Relaxed structures from a DFT study of these cases:
- a C dangling bond (backed by three C) with added H near the interface of SiO2 on diamond(111)
- a C dangling bond (backed by three C) near the interface of SiO2 on diamond(111)

They can include metastable forms and reference structures, such as a clean host or a free molecule. Learned potentials proposed many of the starting structures, and made any amorphous part.

A periodic cell (C200H5O66Si24, charge -1), relaxed in r2SCAN:
295
Lattice="10.0686 0 0 1.2586 10.8996 0 0.5318 0.5294 20.6019" pbc="T T T"
C 0.133 0.124 0.672
C 2.668 0.12 0.689
C 5.168 0.109 0.66
C 7.687 0.122 0.683
C 1.391 2.314 0.682
C 3.917 2.309 0.655
C 6.427 2.3 0.674
C 8.96 2.307 0.707
C 2.643 4.506 0.7
C 5.17 4.494 0.675
C 7.691 4.48 0.67
C 10.197 4.489 0.721
C 8.929 6.643 0.726
C 1.375 6.658 0.672
C 3.899 6.686 0.712
C 6.423 6.679 0.703
C 2.659 8.847 0.661
C 5.168 8.843 0.725
C 7.675 8.832 0.708
C 10.195 8.838 0.67
C 2.66 1.577 1.181
C 5.169 1.573 1.16
C 7.688 1.574 1.204
C 10.205 1.576 1.191
C 1.384 3.771 1.214
C 3.921 3.771 1.179
C 6.425 3.759 1.186
C 8.941 3.768 1.211
C 5.165 5.945 1.226
C 7.674 5.931 1.204
C 10.197 5.928 1.23
C 2.641 5.95 1.197
C 1.392 8.117 1.172
C 3.91 8.128 1.216
C 6.418 8.121 1.228
C 8.936 8.111 1.212
C 2.653 10.287 1.197
C 5.174 10.291 1.206
C 7.684 10.294 1.215
C 10.202 10.293 1.179
C 2.66 1.578 2.72
C 5.167 1.576 2.731
C 7.684 1.575 2.748
C 10.201 1.574 2.724
C 1.393 3.766 2.736
C 3.923 3.767 2.714
C 6.425 3.756 2.745
C 8.926 3.766 2.73
C 1.391 8.118 2.74
C 2.652 10.283 2.721
C 10.202 10.294 2.738
C 2.643 5.945 2.75
C 5.165 5.94 2.763
C 7.677 5.933 2.756
C 10.202 5.94 2.764
C 3.903 8.123 2.759
C 6.426 8.118 2.765
C 8.943 8.117 2.757
C 5.172 10.304 2.752
C 7.684 10.299 2.756
C 1.394 0.821 3.214
C 2.68 3.049 3.217
C 10.173 3.047 3.222
C 8.944 0.849 3.253
C 3.911 0.855 3.256
C 6.425 0.853 3.262
C 5.166 3.031 3.252
C 7.682 3.031 3.262
C 1.391 5.213 3.27
C 3.905 5.212 3.261
C 6.422 5.208 3.272
C 8.939 5.21 3.27
C 2.647 7.395 3.268
C 5.164 7.394 3.275
C 7.682 7.389 3.272
C 10.203 7.392 3.269
C 1.392 9.57 3.254
C 3.909 9.575 3.266
C 6.425 9.574 3.273
C 8.945 9.572 3.266
C 1.393 0.855 4.728
C 2.651 3.031 4.732
C 10.202 3.029 4.732
C 3.903 0.86 4.812
C 6.424 0.854 4.812
C 8.949 0.854 4.808
C 5.158 3.027 4.813
C 7.688 3.027 4.814
C 1.393 5.206 4.817
C 3.899 5.204 4.814
C 6.423 5.206 4.816
C 8.948 5.205 4.816
C 2.646 7.394 4.815
C 5.163 7.393 4.817
C 7.686 7.389 4.815
C 10.206 7.393 4.816
C 1.394 9.581 4.809
C 3.906 9.585 4.815
C 6.425 9.576 4.815
C 8.946 9.575 4.813
C 1.393 2.305 4.947
C 0.141 0.145 5.32
C 2.641 0.149 5.325
C 3.886 2.305 5.33
C 6.423 2.303 5.33
C 8.961 2.3 5.324
C 2.638 4.468 5.329
C 5.158 4.479 5.328
C 7.685 4.48 5.327
C 10.214 4.467 5.324
C 1.393 6.663 5.333
C 3.902 6.66 5.329
C 6.423 6.664 5.327
C 8.947 6.66 5.328
C 7.686 8.848 5.325
C 10.207 8.85 5.328
C 2.647 8.853 5.327
C 5.164 8.851 5.328
C 6.422 11.031 5.329
C 8.945 11.029 5.327
H 1.395 2.3 6.114
C 3.883 2.308 6.903
C 6.422 2.302 6.882
C 8.96 2.303 6.889
C 2.64 4.468 6.897
C 5.159 4.48 6.877
C 7.686 4.481 6.868
C 10.211 4.466 6.883
C 1.394 6.661 6.881
C 3.904 6.661 6.876
C 6.427 6.666 6.868
C 8.948 6.66 6.87
C 7.687 8.85 6.866
C 10.208 8.849 6.876
C 2.648 8.851 6.872
C 5.166 8.853 6.869
C 3.895 11.047 6.892
C 6.42 11.031 6.876
C 8.945 11.029 6.879
C 11.47 11.044 6.886
C 1.388 2.305 7.277
C 5.155 1.581 7.403
C 7.686 1.576 7.403
C 3.898 3.757 7.413
C 6.422 3.758 7.382
C 8.946 3.752 7.386
C 2.645 5.933 7.406
C 5.168 5.934 7.384
C 7.682 5.938 7.38
C 10.209 5.93 7.392
C 1.397 8.117 7.397
C 3.904 8.12 7.375
C 6.432 8.126 7.38
C 8.947 8.117 7.376
C 2.645 10.309 7.396
C 5.162 10.309 7.39
C 7.681 10.304 7.39
C 10.207 10.305 7.394
C 2.641 1.582 7.508
C 10.199 1.577 7.494
C 1.39 3.759 7.488
C 6.425 3.76 8.919
C 8.938 3.766 8.924
C 5.176 5.941 8.929
C 7.69 5.935 8.922
C 10.198 5.935 8.942
C 3.913 8.131 8.902
C 6.437 8.124 8.924
C 8.945 8.114 8.909
C 2.653 10.293 8.946
C 5.159 10.296 8.935
C 7.68 10.301 8.943
C 10.198 10.296 8.946
C 2.668 1.564 9.043
C 5.157 1.579 8.962
C 7.678 1.576 8.97
C 10.164 1.562 9.021
C 1.386 3.796 9.004
C 3.904 3.763 8.983
C 2.647 5.944 8.976
C 1.398 8.114 8.958
C 7.693 3.037 9.438
C 6.437 5.217 9.445
C 8.938 5.212 9.42
C 5.184 7.412 9.396
C 7.688 7.38 9.438
C 10.205 7.381 9.445
C 3.91 9.567 9.419
C 8.939 9.57 9.434
C 1.385 0.836 9.521
C 3.898 0.841 9.505
C 8.919 0.844 9.512
C 6.417 0.855 9.478
C 2.649 3.04 9.533
C 5.161 3.034 9.46
C 10.172 3.041 9.48
C 1.379 5.232 9.518
C 3.915 5.22 9.47
C 2.668 7.406 9.469
C 1.396 9.561 9.459
C 6.418 9.57 9.458
H 8.928 5.21 10.505
H 3.914 9.55 10.504
O 7.741 3.055 10.844
O 5.233 7.476 10.777
O 8.933 9.57 10.848
O 3.848 0.802 10.917
O 8.884 0.825 10.929
O 6.409 0.85 10.91
O 5.158 3.026 10.88
O 10.112 3.074 10.883
O 3.939 5.239 10.899
O 6.486 5.218 10.881
O 7.707 7.328 10.861
O 10.21 7.34 10.86
O 2.72 7.469 10.905
O 1.423 9.527 10.879
O 6.385 9.554 10.893
O 1.394 0.792 10.956
O 2.633 3.053 10.959
O 1.327 5.259 10.956
Si 6.459 3.726 11.505
Si 4.029 6.733 11.495
Si 8.96 8.108 11.497
Si 1.318 3.76 11.562
Si 6.389 11.02 11.574
Si 11.406 10.98 11.569
O 4.454 6.825 13.026
O 1.066 3.647 13.129
O 6.546 3.616 13.092
O 9.013 8.258 13.082
O 11.313 10.892 13.162
O 6.252 11.045 13.182
O 7.165 6.775 14.101
Si 5.537 6.564 14.192
Si 5.826 3.633 14.534
Si 8.473 7.7 14.486
Si 4.935 0.776 14.681
O 4.774 2.402 14.65
Si 0.821 3.322 14.674
O 5.128 5.075 14.689
Si 11.512 11.125 14.741
O 0.74 1.732 14.97
O 9.49 3.92 15.233
O 9.739 6.932 15.182
O 6.394 0.575 15.32
O 5.124 7.641 15.294
O 2.593 10.125 15.282
O 2.095 4.047 15.354
O 8.163 8.938 15.499
O 10.146 10.791 15.552
O 5.06 10.951 15.599
O 6.947 3.626 15.682
Si 8.638 10.415 16.011
Si 8.321 4.128 16.332
Si 3.786 10.27 16.36
O 3.185 6.3 16.509
Si 2.367 4.915 16.681
Si 9.84 6.466 16.741
Si 4.413 7.337 16.694
O 8.408 5.675 16.884
O 4.007 8.84 17.105
O 10.96 5.373 17.175
O 3.125 3.863 17.65
O 10.254 7.77 17.638
O 8.422 10.583 17.607
O 3.279 11.158 17.619
O 8.448 3.238 17.664
O 5.519 6.654 17.658
Si 8.278 3.494 19.23
Si 3.187 3.62 19.229
Si 5.675 6.535 19.243
Si 10.627 7.864 19.216
Si 8.257 10.767 19.192
Si 3.207 10.889 19.204
O 5.685 0.576 19.827
O 4.458 2.851 19.833
O 5.703 5.043 19.844
O 8.266 4.999 19.835
O 1.866 7.138 19.834
O 3.237 9.386 19.828
O 10.707 9.353 19.833
O 3.25 0.638 19.881
O 8.231 0.649 19.866
O 0.66 0.667 19.865
O 6.962 2.817 19.859
O 9.558 2.845 19.915
O 1.9 2.886 19.857
O 3.134 5.078 19.896
O 9.428 7.103 19.934
O 4.422 7.275 19.909
O 6.944 7.266 19.887
O 8.178 9.322 19.896
H 10.727 5.027 20.239
H 5.704 9.367 20.242

A periodic cell (C200H5O66Si24, charge +1), relaxed in r2SCAN:
295
Lattice="10.0686 0 0 1.2586 10.8996 0 0.5318 0.5294 20.6019" pbc="T T T"
C 0.136 0.124 0.693
C 2.666 0.121 0.708
C 5.168 0.105 0.66
C 7.688 0.118 0.684
C 1.391 2.31 0.706
C 3.912 2.305 0.675
C 6.428 2.297 0.681
C 8.964 2.302 0.73
C 2.64 4.497 0.721
C 5.167 4.488 0.692
C 7.696 4.472 0.691
C 10.202 4.477 0.747
C 8.932 6.636 0.727
C 1.377 6.652 0.674
C 3.898 6.678 0.714
C 6.424 6.67 0.702
C 2.66 8.847 0.677
C 5.167 8.839 0.726
C 7.676 8.828 0.7
C 10.198 8.834 0.67
C 2.655 1.576 1.21
C 5.168 1.569 1.169
C 7.689 1.569 1.214
C 10.21 1.574 1.22
C 1.385 3.76 1.244
C 3.911 3.76 1.209
C 6.425 3.753 1.199
C 8.953 3.756 1.244
C 2.64 5.943 1.205
C 5.164 5.938 1.231
C 7.677 5.925 1.209
C 10.199 5.922 1.237
C 1.393 8.113 1.178
C 3.91 8.122 1.218
C 6.42 8.115 1.223
C 8.937 8.106 1.21
C 2.654 10.296 1.225
C 5.174 10.287 1.211
C 7.685 10.29 1.214
C 10.203 10.29 1.186
C 5.168 1.572 2.737
C 1.392 8.113 2.739
C 10.202 10.289 2.741
C 2.654 1.578 2.756
C 7.685 1.571 2.753
C 10.208 1.574 2.761
C 1.393 3.754 2.773
C 3.911 3.755 2.754
C 6.426 3.753 2.751
C 8.941 3.754 2.772
C 2.643 5.938 2.753
C 5.166 5.933 2.762
C 7.68 5.927 2.756
C 10.203 5.935 2.768
C 3.904 8.112 2.754
C 6.429 8.111 2.759
C 8.943 8.113 2.753
C 2.652 10.293 2.758
C 5.174 10.297 2.754
C 7.685 10.293 2.753
C 1.396 0.849 3.273
C 6.426 0.847 3.263
C 8.944 0.844 3.264
C 3.912 0.851 3.266
C 2.653 3.03 3.276
C 5.167 3.025 3.263
C 7.683 3.025 3.273
C 10.203 3.026 3.284
C 1.391 5.209 3.28
C 3.905 5.208 3.268
C 6.424 5.204 3.272
C 8.941 5.207 3.278
C 2.647 7.386 3.264
C 5.167 7.385 3.269
C 7.684 7.385 3.269
C 10.203 7.389 3.268
C 1.391 9.565 3.259
C 3.911 9.562 3.262
C 6.429 9.567 3.269
C 8.945 9.566 3.264
C 1.39 0.848 4.816
C 6.426 0.849 4.808
C 8.942 0.846 4.807
C 3.915 0.851 4.815
C 2.653 3.034 4.819
C 5.167 3.027 4.814
C 7.682 3.026 4.814
C 10.201 3.028 4.821
C 1.392 5.211 4.818
C 3.907 5.208 4.811
C 6.426 5.205 4.811
C 8.942 5.21 4.814
C 2.646 7.38 4.804
C 5.17 7.379 4.806
C 7.687 7.386 4.809
C 10.203 7.39 4.81
C 3.911 9.542 4.791
C 1.389 9.563 4.802
C 6.43 9.566 4.806
C 8.945 9.569 4.808
C 1.398 2.307 5.334
C 3.904 2.309 5.336
C 6.424 2.3 5.329
C 8.941 2.298 5.328
C 2.651 4.489 5.334
C 5.165 4.483 5.327
C 7.683 4.481 5.326
C 10.201 4.485 5.329
C 1.391 6.662 5.329
C 3.908 6.657 5.324
C 6.429 6.659 5.323
C 8.944 6.663 5.325
C 2.643 8.827 5.312
C 5.176 8.826 5.314
C 7.688 8.843 5.321
C 10.203 8.841 5.324
C 3.911 11.006 5.3
C 6.429 11.022 5.323
C 8.943 11.022 5.324
C 11.458 11.02 5.319
C 3.909 10.774 6.766
C 1.377 2.343 6.881
C 3.92 2.349 6.89
C 6.423 2.303 6.873
C 8.941 2.301 6.87
C 2.651 4.505 6.881
C 5.173 4.495 6.872
C 7.685 4.483 6.862
C 10.194 4.498 6.867
C 1.388 6.662 6.873
C 3.91 6.656 6.869
C 6.436 6.659 6.864
C 8.943 6.667 6.864
C 2.636 8.802 6.853
C 5.186 8.801 6.852
C 7.69 8.846 6.861
C 10.204 8.842 6.867
C 6.424 11.022 6.86
C 8.942 11.025 6.87
C 11.462 11.019 6.856
C 5.159 1.58 7.399
C 7.68 1.574 7.395
C 10.205 1.576 7.392
C 1.382 3.799 7.394
C 3.916 3.8 7.412
C 6.426 3.76 7.38
C 8.941 3.757 7.374
C 2.648 5.948 7.399
C 5.177 5.939 7.384
C 7.685 5.937 7.379
C 10.2 5.946 7.383
C 1.388 8.103 7.391
C 3.909 8.099 7.368
C 6.446 8.109 7.377
C 8.945 8.12 7.374
C 2.627 10.244 7.361
C 5.192 10.24 7.36
C 7.683 10.3 7.386
C 10.203 10.297 7.382
H 2.677 0.718 7.53
C 2.644 1.843 7.488
C 5.163 1.59 8.941
C 10.195 1.588 8.932
C 1.383 3.789 8.935
C 6.43 3.767 8.914
C 8.94 3.773 8.903
C 7.693 5.94 8.921
C 10.194 5.947 8.924
C 5.182 5.951 8.928
C 3.914 8.131 8.895
C 6.44 8.129 8.921
C 8.946 8.122 8.907
C 2.664 10.296 8.906
C 5.153 10.297 8.902
C 7.682 10.306 8.937
C 10.202 10.301 8.924
C 7.681 1.582 8.95
C 2.642 1.655 9.011
C 3.913 3.79 8.977
C 2.648 5.954 8.961
C 1.399 8.119 8.95
C 3.895 0.87 9.445
C 7.697 3.042 9.432
C 10.183 3.048 9.426
C 6.442 5.223 9.448
C 8.942 5.217 9.41
C 5.188 7.419 9.396
C 7.692 7.388 9.442
C 10.205 7.39 9.444
C 1.399 9.571 9.441
C 3.911 9.574 9.397
C 8.942 9.577 9.432
C 1.382 0.865 9.461
C 6.42 0.859 9.472
C 8.935 0.856 9.452
C 5.168 3.046 9.457
C 2.644 3.093 9.529
C 1.373 5.237 9.466
C 3.92 5.24 9.471
C 2.667 7.412 9.467
C 6.418 9.582 9.451
H 8.938 5.209 10.495
H 3.911 9.57 10.481
O 3.828 0.829 10.838
O 7.747 3.061 10.832
O 10.133 3.056 10.821
O 5.232 7.488 10.772
O 8.944 9.584 10.84
O 1.397 0.815 10.876
O 6.401 0.861 10.895
O 8.918 0.852 10.855
O 5.164 3.034 10.867
O 2.626 3.087 10.932
O 1.313 5.246 10.889
O 6.489 5.22 10.878
O 3.937 5.254 10.89
O 7.709 7.345 10.857
O 10.21 7.349 10.852
O 2.719 7.472 10.895
O 1.443 9.547 10.85
O 6.364 9.582 10.874
Si 6.467 3.727 11.514
Si 4.032 6.747 11.505
Si 8.964 8.12 11.507
Si 11.419 11.003 11.54
Si 1.296 3.771 11.552
Si 6.36 11.053 11.558
O 4.457 6.842 13.027
O 6.548 3.593 13.091
O 1.035 3.666 13.107
O 9.022 8.272 13.084
O 11.337 10.934 13.123
O 6.182 11.099 13.148
O 7.17 6.788 14.08
Si 5.547 6.574 14.198
Si 5.827 3.631 14.543
Si 8.478 7.705 14.491
Si 4.899 0.789 14.679
O 4.758 2.416 14.654
Si 0.812 3.336 14.671
O 5.14 5.079 14.668
Si 11.503 11.142 14.724
O 0.743 1.745 14.94
O 9.483 3.925 15.23
O 9.741 6.931 15.178
O 6.363 0.559 15.287
O 2.094 4.054 15.339
O 5.134 7.642 15.303
O 2.565 10.134 15.281
O 8.166 8.938 15.504
O 10.12 10.819 15.502
O 5.029 10.955 15.587
O 6.946 3.62 15.691
Si 8.624 10.426 15.996
Si 8.32 4.131 16.34
Si 3.763 10.268 16.36
O 3.19 6.288 16.504
Si 2.363 4.91 16.678
Si 9.84 6.466 16.74
Si 4.407 7.334 16.695
O 8.405 5.68 16.886
O 3.984 8.836 17.099
O 10.957 5.369 17.171
O 10.257 7.768 17.641
O 8.423 10.609 17.596
O 3.272 11.154 17.631
O 8.458 3.244 17.677
O 3.104 3.856 17.663
O 5.51 6.647 17.666
Si 8.288 3.487 19.241
Si 3.178 3.614 19.24
Si 5.67 6.524 19.246
Si 10.629 7.86 19.215
Si 8.257 10.77 19.183
Si 3.205 10.893 19.215
O 5.685 0.575 19.834
O 1.868 7.135 19.845
O 10.712 9.349 19.839
O 3.243 0.646 19.906
O 8.232 0.648 19.872
O 0.663 0.67 19.892
O 4.449 2.848 19.86
O 6.966 2.815 19.872
O 9.564 2.841 19.942
O 1.897 2.881 19.889
O 5.693 5.034 19.867
O 8.279 4.987 19.866
O 3.126 5.066 19.923
O 9.432 7.096 19.94
O 4.42 7.268 19.918
O 6.944 7.251 19.891
O 8.179 9.322 19.89
O 3.24 9.395 19.853
H 5.7 9.368 20.243
H 10.733 5.002 20.264

A periodic cell (C200H5O66Si24, charge -1), relaxed in r2SCAN:
295
Lattice="10.0686 0 0 1.2586 10.8996 0 0.5318 0.5294 20.6019" pbc="T T T"
C 0.137 0.119 0.695
C 2.667 0.115 0.711
C 5.168 0.1 0.663
C 7.689 0.113 0.688
C 1.391 2.303 0.713
C 3.912 2.298 0.681
C 6.427 2.29 0.689
C 8.965 2.295 0.735
C 2.639 4.489 0.726
C 5.167 4.479 0.695
C 7.697 4.465 0.697
C 1.376 6.645 0.677
C 8.932 6.63 0.73
C 3.897 6.669 0.71
C 6.425 6.663 0.703
C 2.66 8.839 0.675
C 5.168 8.831 0.721
C 7.677 8.822 0.702
C 10.198 8.829 0.673
C 10.202 4.47 0.75
C 2.656 1.569 1.215
C 5.168 1.563 1.174
C 7.69 1.563 1.218
C 10.211 1.568 1.225
C 6.425 3.747 1.204
C 8.953 3.749 1.249
C 1.385 3.753 1.25
C 3.911 3.753 1.213
C 2.64 5.935 1.205
C 5.164 5.93 1.229
C 7.677 5.919 1.21
C 10.199 5.915 1.239
C 1.393 8.107 1.177
C 3.91 8.11 1.209
C 6.42 8.109 1.221
C 8.938 8.101 1.21
C 2.654 10.289 1.224
C 5.175 10.281 1.21
C 7.685 10.284 1.214
C 10.204 10.285 1.187
C 5.166 1.565 2.744
C 1.393 8.107 2.74
C 3.905 8.1 2.74
C 10.204 10.284 2.744
C 2.655 1.57 2.765
C 7.686 1.565 2.759
C 10.211 1.566 2.768
C 1.395 3.746 2.781
C 3.91 3.748 2.761
C 6.425 3.746 2.757
C 8.943 3.747 2.779
C 2.643 5.931 2.755
C 5.167 5.926 2.762
C 7.68 5.922 2.758
C 10.204 5.93 2.77
C 6.429 8.105 2.758
C 8.944 8.109 2.754
C 2.654 10.283 2.757
C 5.173 10.288 2.752
C 7.685 10.289 2.755
C 3.912 9.538 3.245
C 1.398 0.841 3.283
C 3.911 0.842 3.276
C 6.425 0.843 3.269
C 8.947 0.839 3.27
C 2.654 3.023 3.287
C 5.165 3.019 3.272
C 7.683 3.019 3.279
C 10.206 3.02 3.293
C 1.392 5.203 3.284
C 3.906 5.203 3.272
C 6.425 5.198 3.274
C 8.942 5.202 3.281
C 2.647 7.378 3.262
C 5.168 7.377 3.266
C 7.685 7.381 3.269
C 10.204 7.384 3.269
C 1.392 9.559 3.261
C 6.428 9.562 3.27
C 8.946 9.563 3.266
C 1.404 0.834 4.83
C 3.903 0.837 4.829
C 6.423 0.846 4.814
C 8.947 0.842 4.814
C 2.654 3.027 4.834
C 5.161 3.022 4.825
C 7.683 3.021 4.821
C 10.209 3.022 4.833
C 1.393 5.207 4.822
C 3.908 5.206 4.815
C 6.428 5.202 4.813
C 8.943 5.207 4.816
C 2.646 7.377 4.804
C 5.172 7.376 4.805
C 7.688 7.385 4.809
C 10.204 7.388 4.812
C 3.912 9.53 4.762
C 1.393 9.559 4.804
C 6.429 9.562 4.808
C 8.946 9.567 4.81
C 6.422 2.298 5.336
C 8.946 2.295 5.335
C 2.652 4.489 5.342
C 5.168 4.484 5.331
C 7.685 4.478 5.328
C 10.201 4.486 5.335
C 1.391 6.658 5.329
C 3.909 6.656 5.324
C 6.431 6.656 5.322
C 8.944 6.663 5.325
C 2.644 8.819 5.308
C 5.177 8.819 5.31
C 7.688 8.843 5.32
C 10.205 8.841 5.324
C 3.912 10.943 5.294
C 1.398 11.017 5.326
C 6.423 11.02 5.329
C 8.944 11.022 5.327
C 1.408 2.301 5.36
C 3.896 2.303 5.361
C 3.911 10.686 6.735
C 6.418 2.304 6.88
C 8.949 2.301 6.877
C 1.394 2.388 6.919
C 3.907 2.39 6.926
C 2.652 4.515 6.888
C 5.183 4.519 6.877
C 7.688 4.483 6.866
C 10.186 4.519 6.873
C 1.383 6.661 6.875
C 3.913 6.662 6.871
C 6.444 6.662 6.866
C 8.942 6.675 6.865
C 2.625 8.797 6.859
C 5.2 8.799 6.858
C 7.689 8.85 6.861
C 10.207 8.844 6.867
C 6.409 11.024 6.865
C 8.943 11.027 6.872
C 11.481 11.021 6.862
H 2.651 0.854 7.151
C 2.649 10.227 7.345
C 5.173 10.226 7.345
C 5.147 1.589 7.401
C 7.682 1.579 7.395
C 10.222 1.586 7.395
C 1.363 3.821 7.395
C 3.937 3.821 7.41
C 6.427 3.767 7.381
C 8.943 3.762 7.376
C 7.688 5.938 7.378
C 2.649 5.951 7.399
C 5.186 5.951 7.382
C 10.192 5.954 7.381
C 1.385 8.093 7.385
C 3.91 8.1 7.366
C 6.453 8.102 7.371
C 8.944 8.127 7.371
C 7.677 10.308 7.383
C 10.21 10.303 7.379
C 2.647 1.967 7.565
C 5.157 1.594 8.943
C 7.683 1.585 8.95
C 10.204 1.592 8.934
C 1.382 3.796 8.947
C 6.431 3.771 8.918
C 8.943 3.776 8.906
C 7.695 5.945 8.921
C 5.185 5.957 8.929
C 10.193 5.953 8.923
C 1.4 8.122 8.945
C 3.916 8.135 8.893
C 6.442 8.132 8.917
C 8.947 8.129 8.905
C 2.67 10.304 8.894
C 5.149 10.306 8.89
C 7.68 10.312 8.933
C 10.206 10.306 8.92
C 2.644 1.673 9.009
C 3.916 3.796 8.984
C 2.649 5.957 8.964
C 1.4 0.869 9.445
C 3.881 0.873 9.431
C 8.941 0.863 9.447
C 7.7 3.045 9.429
C 10.187 3.053 9.43
C 6.444 5.228 9.447
C 8.943 5.222 9.41
C 5.19 7.425 9.392
C 7.692 7.394 9.437
C 10.207 7.396 9.439
C 1.408 9.578 9.43
C 3.912 9.581 9.392
C 6.412 9.588 9.439
C 8.943 9.587 9.425
C 6.418 0.866 9.466
C 2.649 3.08 9.544
C 5.166 3.05 9.456
C 1.371 5.242 9.469
C 3.923 5.242 9.471
C 2.669 7.417 9.46
H 8.941 5.214 10.495
H 3.913 9.576 10.476
O 3.827 0.833 10.847
O 7.753 3.063 10.835
O 10.133 3.065 10.833
O 5.239 7.497 10.775
O 8.943 9.594 10.84
O 1.403 0.822 10.888
O 6.405 0.864 10.9
O 8.917 0.854 10.858
O 5.166 3.036 10.878
O 6.496 5.225 10.885
O 1.3 5.269 10.897
O 3.946 5.267 10.899
O 7.711 7.348 10.861
O 10.212 7.358 10.854
O 2.716 7.483 10.899
O 1.439 9.548 10.85
O 6.372 9.581 10.875
O 2.642 3.127 10.998
Si 6.47 3.728 11.502
Si 1.298 3.79 11.55
Si 4.031 6.761 11.491
Si 8.965 8.131 11.491
Si 11.43 11.009 11.519
Si 6.355 11.057 11.537
O 4.45 6.862 13.025
O 6.562 3.6 13.091
O 0.983 3.718 13.114
O 9.023 8.272 13.08
O 11.325 10.927 13.116
O 6.196 11.089 13.147
O 7.167 6.788 14.085
Si 5.54 6.577 14.179
Si 5.827 3.636 14.525
Si 8.477 7.708 14.477
Si 4.901 0.787 14.66
O 4.762 2.416 14.652
Si 0.794 3.346 14.657
O 5.132 5.081 14.655
Si 11.495 11.148 14.702
O 0.727 1.753 14.932
O 9.731 6.928 15.183
O 6.356 0.562 15.302
O 9.472 3.927 15.252
O 2.081 4.046 15.347
O 5.136 7.634 15.303
O 2.558 10.146 15.281
O 8.169 8.939 15.5
O 10.119 10.824 15.502
O 5.027 10.959 15.582
O 6.929 3.634 15.697
Si 8.624 10.427 15.993
Si 8.304 4.133 16.349
Si 3.76 10.272 16.352
O 3.188 6.281 16.506
Si 2.356 4.904 16.68
Si 9.832 6.466 16.743
Si 4.407 7.328 16.692
O 8.398 5.681 16.9
O 3.979 8.832 17.085
O 10.953 5.372 17.175
O 10.253 7.767 17.642
O 8.428 10.602 17.597
O 3.277 11.15 17.631
O 8.441 3.243 17.682
O 3.099 3.853 17.668
O 5.508 6.643 17.664
Si 3.177 3.607 19.247
Si 5.67 6.514 19.248
Si 10.628 7.855 19.219
Si 8.26 10.765 19.187
Si 3.207 10.889 19.218
Si 8.284 3.481 19.251
O 5.687 0.571 19.828
O 1.866 7.127 19.84
O 10.712 9.345 19.836
O 3.239 9.389 19.844
O 3.244 0.642 19.903
O 8.234 0.644 19.87
O 0.663 0.666 19.888
O 4.448 2.843 19.859
O 6.964 2.809 19.875
O 9.563 2.836 19.943
O 1.895 2.875 19.889
O 5.694 5.024 19.863
O 8.279 4.982 19.867
O 3.125 5.06 19.924
O 9.431 7.09 19.938
O 6.943 7.244 19.886
O 4.415 7.255 19.908
O 8.181 9.316 19.887
H 5.705 9.362 20.238
H 10.733 4.993 20.267
